DFT results

* bare Cu(111), surface Cu atom (bonded to 9 Cu, and to C of the adsorbate; 0.1 Å above the adsorbate-free surface's top heavy atom; one of 2 alike) beside reacted MgCp2 (split into C5H5Mg (on Cu) and C5H5 (on Cu)), coverage 1.14 per nm²: RPBE ΔSCF on r²SCAN+rVV10 geometries (remark: its lab check passed, but had no case like this; other products may be lower) Cu 2p3/2 core-level binding energy (CLBE, Fermi-level reference, aligned to one measured peak) 932.75 eV, Cu 2p3/2 binding energy shift relative to the substrate peak -0.06 eV